Computed values

tetragonal Hf0.5Zr0.5O2:La,P (P42/nmc, 3.12% La and 3.12% P relative to all cations) (cell and ions relaxed to zero stress, single Hf15Zr15LaPO64 SQS cell) was studied in DFT (LDA) (remark: not checked against measurements), where its shortest pseudocubic lattice parameter equals 5.033 angstrom, its middle pseudocubic lattice parameter equals 5.044 angstrom and its largest pseudocubic lattice parameter equals 5.118 angstrom.
antipolar o-HfO2 (Pbca) with 12.5% Gd cation substitution compensated by 3.12% vacancies on the O sublattice (Hf28Gd4O62 SQS supercell, one configuration, matched to the polar phase's (001) plane at -2% biaxial strain, own lowest-energy orientation) was studied in DFT (r2SCAN) (remark: not checked against measurements), where its shortest pseudocubic lattice parameter equals 4.976 angstrom, its middle pseudocubic lattice parameter equals 5.168 angstrom and its largest pseudocubic lattice parameter equals 5.292 angstrom.
Within DFT (r2SCAN), P21/c-phase HfO2 with 3.12% of the cation sites taken by La and 1.56% of the anion sites taken by H (cell and ions relaxed to zero stress, single Hf31LaO63H SQS cell) (remark: not checked against measurements) is found to have a shortest pseudocubic lattice parameter of 5.133 angstrom, a middle pseudocubic lattice parameter of 5.194 angstrom and a largest pseudocubic lattice parameter of 5.305 angstrom.
Within DFT (PBEsol), La,Nb co-doped antipolar orthorhombic Pbca ZrO2 with 6.25% La and 6.25% Nb on the cation sites (Zr28La2Nb2O64 SQS supercell, one configuration, matched to the polar phase's (001) plane at -2% biaxial strain, own lowest-energy orientation) (remark: not checked against measurements) is found to have a shortest pseudocubic lattice parameter of 4.985 angstrom, a middle pseudocubic lattice parameter of 5.172 angstrom and a largest pseudocubic lattice parameter of 5.270 angstrom.
Within r²SCAN+rVV10, HfO2 in the polar orthorhombic phase (space group Pca2_1, No. 29) with uncompensated V_O on 3.12% of O sites (sharing the in-plane lattice of the polar phase's (001) film at -2% biaxial strain, in the orientation where its own energy is lowest, Hf32O62 computational cell) (remark: not checked against measurements) is found to have a shortest pseudocubic lattice parameter of 4.915 angstrom, a middle pseudocubic lattice parameter of 5.126 angstrom and a largest pseudocubic lattice parameter of 5.242 angstrom.
Within DFT (PBEsol), La,Ta co-doped antipolar orthorhombic Pbca ZrO2 with 6.25% La and 6.25% Ta on the cation sites (Zr28La2Ta2O64 SQS supercell, one configuration, matched to the polar phase's (001) plane at 0% biaxial strain, own lowest-energy orientation) (remark: not checked against measurements) is found to have a shortest pseudocubic lattice parameter of 5.058 angstrom, a middle pseudocubic lattice parameter of 5.086 angstrom and a largest pseudocubic lattice parameter of 5.276 angstrom.
Within r²SCAN+rVV10, ZrO2:Sn (6.25 cat%) in the monoclinic P21/c phase (Zr30Sn2O64 SQS supercell, one configuration, matched to the polar phase's (001) plane at -2% biaxial strain, own lowest-energy orientation) (remark: not checked against measurements) is found to have a shortest pseudocubic lattice parameter of 4.956 angstrom, a middle pseudocubic lattice parameter of 5.170 angstrom and a largest pseudocubic lattice parameter of 5.362 angstrom.
Within r²SCAN+rVV10, monoclinic (P21/c) Hf0.5Zr0.5O2 with Sr on 3.12% of the cation sites, compensating vacancies on 1.56% of the O sites and uncompensated vacancies on 1.56% of the O sites (stress-free, one quasi-random Zr16Hf15SrO62 cell) (remark: not checked against measurements) is found to have a shortest pseudocubic lattice parameter of 5.113 angstrom, a middle pseudocubic lattice parameter of 5.219 angstrom and a largest pseudocubic lattice parameter of 5.274 angstrom.
Within DFT (PBEsol), antipolar orthorhombic (Pbca) ZrO2 with Gd on 12.5% of the cation sites and compensating vacancies on 3.12% of the O sites (clamped to the polar phase's (001) plane at -2% biaxial strain, in its own lowest orientation, one quasi-random Zr28Gd4O62 cell) (remark: not checked against measurements) is found to have a shortest pseudocubic lattice parameter of 4.997 angstrom, a middle pseudocubic lattice parameter of 5.173 angstrom and a largest pseudocubic lattice parameter of 5.296 angstrom.
Within r²SCAN+rVV10, the polar Pca2₁ phase of ZrO2 with 12.5 cat.% Y and compensating vacancies on 3.12% of O sites (Zr28Y4O62 SQS supercell, one configuration, matched to the polar phase's (001) plane at -2% biaxial strain, own lowest-energy orientation) (remark: not checked against measurements) is found to have a shortest pseudocubic lattice parameter of 4.999 angstrom, a middle pseudocubic lattice parameter of 5.177 angstrom and a largest pseudocubic lattice parameter of 5.321 angstrom.
Within DFT (PBEsol), Hf0.5Zr0.5O2:Sn (6.25 cat%) in the monoclinic P21/c phase (Hf15Zr15Sn2O64 SQS supercell, one configuration, matched to the polar phase's (111) plane at -2% biaxial strain, own lowest-energy orientation) (remark: not checked against measurements; the monoclinic phase is strongly distorted) is found to have a shortest pseudocubic lattice parameter of 5.036 angstrom, a middle pseudocubic lattice parameter of 5.153 angstrom and a largest pseudocubic lattice parameter of 5.353 angstrom.
monoclinic (P21/c) HfO2 with Na on 6.25% of the cation sites and compensating vacancies on 4.69% of the O sites (stress-free, one quasi-random Hf30Na2O61 cell) was studied in r²SCAN+rVV10 (remark: not checked against measurements), where its shortest pseudocubic lattice parameter equals 5.108 angstrom, its middle pseudocubic lattice parameter equals 5.171 angstrom and its largest pseudocubic lattice parameter equals 5.287 angstrom.
Within DFT (r2SCAN), antipolar o-ZrO2 (Pbca) with 6.25% Lu cation substitution compensated by 1.56% vacancies on the O sublattice (Zr30Lu2O63 SQS supercell, one configuration, matched to the polar phase's (111) plane at 0% biaxial strain, own lowest-energy orientation) (remark: not checked against measurements) is found to have a shortest pseudocubic lattice parameter of 5.061 angstrom, a middle pseudocubic lattice parameter of 5.126 angstrom and a largest pseudocubic lattice parameter of 5.276 angstrom.
monoclinic Hf0.5Zr0.5O2 (P21/c) alloyed with Ga and P at 6.25% and 6.25% of the metal sites, respectively (cell and ions relaxed to zero stress, single Hf14Zr14Ga2P2O64 SQS cell) was studied in DFT (PBEsol) (remark: not checked against measurements), where its shortest pseudocubic lattice parameter equals 5.101 angstrom, its middle pseudocubic lattice parameter equals 5.140 angstrom and its largest pseudocubic lattice parameter equals 5.333 angstrom.
Within hybrid DFT (HSE06), monoclinic (P21/c) ZrO2 with Y on 6.25% of the cation sites and Cl on 3.12% of the anion sites (stress-free, one quasi-random Zr30Y2O62Cl2 cell) (remark: not checked against measurements) is found to have a shortest pseudocubic lattice parameter of 5.182 angstrom, a middle pseudocubic lattice parameter of 5.275 angstrom and a largest pseudocubic lattice parameter of 5.305 angstrom.
Within r²SCAN+rVV10, N-doped antipolar Pbca Hf0.5Zr0.5O2 (3.12% of anion sites) with charge-compensating vacancies on 1.56% of the O sites (Hf16Zr16O61N2 SQS supercell, one configuration, matched to the polar phase's (001) plane at -2% biaxial strain, own lowest-energy orientation) (remark: not checked against measurements) is found to have a shortest pseudocubic lattice parameter of 4.941 angstrom, a middle pseudocubic lattice parameter of 5.143 angstrom and a largest pseudocubic lattice parameter of 5.252 angstrom.